Calculated properties

## KCoBr3 in P6_3/mmc, hexagonal
r²SCAN+rVV10 results
largest atomic moment: 2.55 μB
magnetisation: 0.00 T

## copper bismuth oxide (Bi2CuO4) in P4/ncc, tetragonal
r²SCAN+rVV10 results
formation energy: -1.2 eV/atom

## SrMnSi in P4/nmm, tetragonal
DFT-PBE results
formation energy: -0.3 eV/atom

## potassium yttrium sulfate (KY(SO4)2) in R-3, rhombohedral
hybrid DFT (HSE06) results
volume: 16 Å³/atom

## Mn2CoSn3 in Cmmm, orthorhombic
DFT (r2SCAN) results
formation energy: 0.0 eV/atom

## LiEuYF6 in P312, trigonal
DFT (r2SCAN) results
volume: 15 Å³/atom

## Pb5Ta2O8I4 in P1, triclinic
DFT (r2SCAN) results
density: 7.60 g/cm³
energy above competing phases: 57 meV/atom
cohesive energy: 4.83 eV/atom

## K2LiIrO6 in Fm-3m, cubic
DFT (r2SCAN) results
net magnetic moment: 0.0 μB/atom